PrMn<sub>2</sub>Si<sub>2</sub> (space group No. 139), (0 0 1) surface plane / r2SCAN / E<sub>vac</sub> − E<sub>F</sub> 2.41 eV
MnFe<sub>3</sub> (space group No. 223), (1 0 0) surface plane / r2SCAN / E<sub>vac</sub> − E<sub>F</sub> 4.07 eV